As3P [Cm] by LDA (remark: doubtful: it includes the strain energy of another functional's geometry) → energy of mixing from P and As in the Cmce structure 27.24 meV/atom